PET-OMat-S (machine-learned potential) gives Zr12Al5GaN6 (P-62m) a softest optical mode frequency at q = 0 (negative if unstable) of 63.18 1/cm.